formula & space group & system & theory & remark & Si-29 contact hyperfine constant [MHz] & axial component b of the ²⁹Si hyperfine tensor (A∥ = a + 2b) [MHz] \\
\hline
4H-silicon carbide & P63mc & substitutional Pd on the Si site (PdSi), 4H polytype, charge +1, spin 1/2, on the hexagonal site of Si, about C3v symmetry, nucleus: Si with 4 C at 1.87 to 1.88 Å, 5.01 Å from the atom with the most spin, mean of 3 alike & HSE06 & the isotropic part lacks core polarization & -11.8 & -1.36 \\
α-quartz SiO2 & P3221 & Hg on Si's site, charge +1, spin 3/2, about C1 symmetry, nucleus: Si with 4 O at 1.59 to 1.69 Å, 3.96 Å from the atom with the most spin & DD-PBE0 on HSE06 geometries & a lower, rearranged state exists; the ground state is unsure; the isotropic part lacks core polarization & 10.6 & -0.31 \\
Si (silicon) & - & Cl on a lattice site (ClSi), charge 0, spin 1/2, about C1 symmetry, nucleus: Si with 4 Si at 2.35 to 2.36 Å, 6.82 Å from the atom with the most spin & r²SCAN on HSE06 geometries & may be spin-contaminated; rough, as it's sensitive to the k-mesh; the isotropic part lacks core polarization & -41.9 & -2.91 \\
hafnon (hafnium silicate) & - & substitutional Y on the Hf site paired with substitutional F on the O site (YHf–FO), charge -1, spin 1/2, about Cs symmetry, nucleus: Si with 3 O at 1.63 to 1.64 Å and 1 F at 1.95 Å, with the most spin & HSE06 & this charge is never the stable one; the isotropic part lacks core polarization & -628 & -39.7 \\
polar orthorhombic hafnium oxide & Pca21 & native O interstitial paired with substitutional Si on the Hf site (O_i–Si_Hf), charge +1, spin 1/2, about C1 symmetry, nucleus: Si with 6 O at 1.72 to 1.89 Å, part of the defect, 1.81 Å from the atom with the most spin & PBEsol on HSE06 geometries & the electron may be partly the host's own; the isotropic part lacks core polarization & 13.4 & -0.78 \\
theta-alumina & - & substitutional Si on the Al site paired with substitutional N on the O site (SiAl–NO), charge +1, spin 1/2, on the Al site with 4 O at a mean 1.77 Å and the O site with 3 Al at a mean 1.79 Å, about C1 symmetry, nucleus: Si with 3 O at 1.64 to 1.67 Å and 1 N at 1.72 Å, part of the defect, 1.72 Å from the atom with the most spin & r²SCAN on HSE06 geometries & the isotropic part lacks core polarization & 38.0 & 0.43 \\
zincblende SiGe & - & interstitial H atom paired with substitutional Sn on the Ge site (H_i–Sn_Ge), an ordered alloy, charge 0, spin 1/2, about C3v symmetry, nucleus: Si with 1 H at 1.56 Å, 3 Ge at 2.39 Å and 1 Sn at 2.85 Å, 2.85 Å from the atom with the most spin & HSE06 & this charge is never the stable one; sensitive to the k-mesh; the isotropic part lacks core polarization & 2.91 & 1.33 \\
β-silicon nitride & - & substitutional Ti on the Si site paired with antisite Si on the N sublattice (TiSi–SiN), charge +2, spin 3/2, on the N site with 3 Si at a mean 1.74 Å, about Cs symmetry, nucleus: Si with 4 N at 1.73 to 1.75 Å, 4.14 Å from the atom with the most spin, mean of 2 alike & DD-PBE0 on HSE06 geometries & the ground state is unsure; the isotropic part lacks core polarization & -6.06 & -0.50 \\
A-type lanthanum oxide & - & substitutional Si on the La site paired with substitutional Ge on the La site (SiLa–GeLa), charge -1, spin 1/2, about C1 symmetry, nucleus: Si with 4 O at 1.62 to 1.68 Å and 1 La at 3.22 Å, part of the defect, 4.25 Å from the atom with the most spin & HSE06 & this charge is never the stable one; the isotropic part lacks core polarization & -5.59 & -0.31 \\